SG4 gives Sc2InAlN4 [P2/m] a ΔH_f of -1.14 eV/atom.
DFT-PBEsol predicts that CaPt2ScTa [No. 119] (remark: without LO-TO splitting) has a maximum zone-center phonon frequency (no LO-TO splitting) of 277 cm-1.